Calculated properties

At the derived from the RPA on formation and cohesion (on r2SCAN's orbitals) level, PbZrF6 [Cmme] shows a RPA-calculated energy of formation per atom of fluorine of -4.50 eV.